| crystal | functional | transition-state Ti–H bond length for the bond being broken [Å] | ν‡ (magnitude of the imaginary frequency, fixed slab) [cm⁻¹] | net adsorbate charge at the transition state from Bader analysis [e] | ZPE correction to E_a,fwd [eV] |
|---|---|---|---|---|---|
| the reaction TiH(N(CH3)2)2Cl* → Ti(N(CH3)2)2Cl* + H* on Al-terminated γ-TiAl(110) | rev-vdW-DF2 | 2.56 | 369 | -1.52 | -0.05 |